Simulation summary

a-SiO2 (4.1 OH/nm²), reaction O-H* + MoO2Br2 → O-MoOBr2(OH)*, 1.45 nm² supercell
functional: rev-vdW-DF2//r2SCAN+rVV10
remark: not checked against measurements; one patch of a glass that a learned potential made; the slab has a lower form
reaction energy (from the separated reactants to the adsorbed products): -0.25 eV

H-covered Si(001)-2×1, strained by +3.0% in its plane, neutral Al atom on Si's site, 2.51 nm² surface cell
functional: r2SCAN+rVV10
remark: this method missed its lab check
segregation energy from the ninth atomic layer to the top atomic layer (negative if favourable): 0.17 eV
segregation energy from the ninth atomic layer to the second atomic layer (negative if favourable): 0.03 eV
segregation energy from the ninth atomic layer to the third atomic layer (between the dimer rows) (negative if favourable): -0.24 eV
segregation energy from the ninth atomic layer to the third atomic layer (under a dimer row) (negative if favourable): 0.23 eV
segregation energy from the ninth atomic layer to the fourth atomic layer (between the dimer rows) (negative if favourable): -0.12 eV
segregation energy from the ninth atomic layer to the fourth atomic layer (under a dimer row) (negative if favourable): 0.18 eV

a-InGaZnO4 (cooling rate 270 K/ps), O atom (bonded to 2 In and 1 Ga; 3.37 Å from the defect) at interstitial H (charge +1; as a hydroxyl; nearest metals Ga at 2.4 Å, Ga at 2.6 Å, In at 2.7 Å, In at 2.8 Å and Ga at 2.9 Å)
functional: LAK on r2SCAN geometries
remark: such values missed their lab check; a learned potential made the glass
quadrupole coupling C_Q of ¹⁷O: 2.71 MHz

the reactant complex of the gas-phase oxidative addition RhCl(PF3)2 + CH3CH2I → Rh(C2H5)ClI(PF3)2, singlet
functional: PW6B95-D3(BJ)//ωB97X-D3(BJ)
remark: not checked against measurements
enthalpy at 298 K relative to the separated reactants: -104.8 kJ/mol

cubic Al (aluminum) [Fm-3m, cubic], migration of a substitutional Mo impurity atom into a neighboring V_Al, jump vector (0, 0.5, 0.5) in fractional coordinates, jump length 2.83 Å
functional: r2SCAN + a wind-force scattering model
remark: this method missed its lab check
electron-wind coefficient K, the wind's effective charge times the resistivity (negative if pushed along the electron flow) (current along the jump): -1536 μΩ cm

2H polytype of MoSe2 (P63/mmc) with chlorine replacing 6.25% of the selenium (2.0×10²¹ dopant atoms per cm³), non-SOC calculation, bulk layered phase, ordered array of charge-neutral dopants, undoped lattice constants from r2SCAN+rVV10
functional: HSE06 on r2SCAN+rVV10 geometries
remark: not checked against measurements; its carriers are neither clearly free nor bound; the conduction band edge is ill-defined
shift on doping of the lowest level into which the conduction band edge splits (majority spin): -0.864 eV
spectral weight of the lowest level into which the conduction band edge splits (majority spin): 12 %
shift on doping of the second-lowest level into which the conduction band edge splits (majority spin): -0.209 eV
spectral weight of the second-lowest level into which the conduction band edge splits (majority spin): 37 %
shift on doping of the third-lowest level into which the conduction band edge splits (majority spin): -0.084 eV
spectral weight of the third-lowest level into which the conduction band edge splits (majority spin): 23 %

Al-terminated CsCl-type NiAl(111) under a thin melt-quenched Al2O3 layer, 51×10¹⁴ atoms/cm² in the layer, 2-sample average, 128 Å² lateral cell
functional: LAK + Boltzmann transport
remark: the same calculation in r2SCAN missed its lab check on pure metals; a learned potential made the layer
diffuseness 1 - p of electron scattering (share of drift momentum lost, 0 if specular): 0.823
added resistivity times thickness per surface of a thick film: 13.05 μΩ cm nm

reactant complex of the gas-phase abstraction Ru(C2H5)Cp(CO)2 + Cl → Ru(C2H4)Cp(CO)2 + HCl, doublet state
functional: r2SCAN-D4//ωB97X-D3(BJ)
remark: not checked against measurements
enthalpy at 298 K relative to the separated reactants: -105.1 kJ/mol

clean Si(001)-(2×1) surface, reaction SiH3Cl(g) → SiH2Cl* + H* (dissociative adsorption) at neighbouring atoms of two dimers in one row (bare Ge and bare Ge), 2.36 nm² surface cell
functional: r2SCAN+rVV10
zero-point correction to the activation barrier (from the adsorbed state): -0.04 eV
zero-point correction to the transition-state energy (relative to the separated reactants): -0.03 eV
zero-point correction to the adsorption energy before reaction: 0.01 eV

hexagonal tungsten carbide [P-6m2, hexagonal], Fuchs–Sondheimer p = 0, no grain-boundary scattering, averaged over orientations
functional: PBEsol + a Boltzmann size-effect model
remark: not checked against measurements; its bulk resistivity comes from a calculation that missed its lab check
square-wire resistivity at 295 K (5 nm wide): 60.8 μΩ cm
square-wire resistivity at 295 K (10 nm wide): 36.0 μΩ cm
square-wire resistivity at 295 K (20 nm wide): 23.3 μΩ cm
square-wire resistivity at 295 K (50 nm wide): 15.5 μΩ cm

bixbyite indium oxide, oxygen monovacancy (V_O), N_defect = 1e20 cm^-3, charge state +2, free-carrier scattering omitted
functional: PBEsol (partly with r2SCAN force constants) + T-matrix and Boltzmann transport
remark: the same calculation in r2SCAN missed its lab check on dopants that give free carriers; the defect's scattering is probably a little low; the change in the bonds probably reaches beyond the atoms calculated; a lower structure may have been missed; this charge state may not be the stable one
mean phonon-defect scattering rate (0.5 THz): 0.042 ns⁻¹
mean phonon-defect scattering rate (1 THz): 0.71 ns⁻¹
mean phonon-defect scattering rate (1.5 THz): 3.8 ns⁻¹
mean phonon-defect scattering rate (2 THz): 14 ns⁻¹
mean phonon-defect scattering rate (3 THz): 67 ns⁻¹
mean phonon-defect scattering rate (4 THz): 59 ns⁻¹

amorphous oxide with a metal composition of In:Ga:Zn = 3:1:2, In atom (with a share of the trapped electrons; neighbours O at 2.22, 2.25, 2.28 and 2.35 Å; nearest metal In at 3.03 Å; 1.52 Å from the defect) at an O vacancy (charge 0; the missing O was bonded to 2 In and 1 Ga; nearest metals In at 1.5 Å, In at 1.6 Å, Ga at 2.9 Å, Ga at 3.1 Å and In at 3.4 Å)
functional: r2SCAN
remark: not checked against measurements; a learned potential made the glass; it may ionize in a larger cell; includes a lasting rearrangement of the glass; with the core hole its sign may differ
initial-state In 1s binding-energy shift (relative to its element's mean in the defect-free film): 0.37 eV
initial-state In 1s binding-energy shift (relative to the same atom without the defect): 0.30 eV